Computed values

HSE06 gives Zn15CrHf16O48 (#1) a computed energy band gap of 2.56 eV. r2SCAN predicts that Rh7As (#225) has an elongation of the crystal's equilibrium form of 1, a flatness of the crystal's equilibrium form of 1, a percentage of total facet area from the dominant form in the equilibrium morphology of 56 %, an average surface energy of the equilibrium crystal shape of 2.01 J/m^2, an energy of formation of a 5 nm nanocrystal of 0.139 eV atom⁻¹ and an ECS sphericity of 0.94. r2SCAN predicts that the nitrogen interstitial (N_i) in Nd2ZnSi3 (#191) (remark: 4f moments left out) has an interstitial nitrogen binding energy of -0.31 eV, a ΔV_rel(N_i) of 15.6 Å3 and a change in total cell magnetisation on addition of one nitrogen atom of 0.00 μB. RPA, on RPBE's structures predicts that a (100) slab of TaCoNi2 (#38) has a RPA adsorption energy of CO of -1.62 eV. DD-RSH-CAM with spin-orbit coupling predicts that Ra5Ga6O14 (#36) has a computed energy band gap of 5.61 eV. r2SCAN+rVV10 predicts that Mn2VO5 (#15) has an average volume per atom of 12.0 Å³/atom. PBEsol against the same mixture relaxed again gives Zr3Si (P42/n) (compare: mixture) an E(compound) − E(competing-phase mixture) in PBEsol of 20 meV per atom. r2SCAN predicts that a neutral N vacancy in LiTa2N3 (Immm) (N-rich) has a defect formation energy of 2.97 eV. HSE06 gives Hg2CdTe2Se (#44) a computed energy band gap of 0.37 eV. r2SCAN predicts that BaAu2Se2 (#141) (remark: with most of the surface rearranged) has an area fraction of {001} facets in the Wulff shape of 3.1 %. r2SCAN+rVV10 gives brownmillerite Sr2In2O5 (Ima2) a computed minimum direct energy gap of 1.42 eV. r2SCAN gives Ru3P2 (#164) a net magnetization of 0.00 Bohr magnetons per atom.